Computed values

Formula  Space group  Theory  avg. Bader charge (Tl) [e]  avg. Bader charge (Mn) [e]  avg. Bader charge (Br) [e]
TlMn2Br6  P-31m  r2SCAN+U+rVV10  0.91  1.36  -0.61